Calculations on ZnC2S2O6F6 (R-3) with r2SCAN+rVV10 yield a formation energy relative to the convex hull of 127 meV per atom, an energy of cohesion of 4.29 eV per atom and a crystal density of 2.88 g/cm³.